r2SCAN+rVV10 gives C₃₀H₂₂Co₂N₄O₁₀ (P1̄) a C 2p electron count per atom (filled states) of 2.5, an occupied C 2p band center relative to the valence band maximum of -5.70 eV, an O 2p electron count per atom (filled states) of 4.8 and an occupied O 2p band center relative to the valence band maximum of -4.38 eV.
r2SCAN gives V₁₂PdGe₃ (Pmmm) a Ge 4p electron count per atom (filled states) of 3.3 and a mean energy of the filled germanium 4p states measured from the Fermi level of -3.73 eV.